DFT (r2SCAN) gives the (101) surface of ZrTaOs (space group Imma) a work function φ of 3.06 eV.